Calculated properties

Crystal	Symmetry	System	Method	Lattice parameter a [Å]	c-axis lattice parameter [Å]	Mean dopant-site bond length (CN = 4) [Å]	ΔV_atom/V_atom [%]
La₂GaAl₇	#115	thallium substituting for aluminum (site 3 of 5), Tl doping level: 14.3%	GGA-PBEsol	4.444	10.94	2.720	4.556